When cubic perovskite cesium tin tribromide is calculated with r2SCAN, the volumetric mass density is 4.13 g/cm³ and the cohesive energy is 2.94 eV/atom.
We ran r2SCAN on Be(OH)2 (P31) and found that its formation energy per atom is -1.79 eV/atom. In experiments on Be(OH)2 (β, P212121), the formation enthalpy is -905.8 kJ/mol (single crystal, 298.15 K, HF solution calorimetry).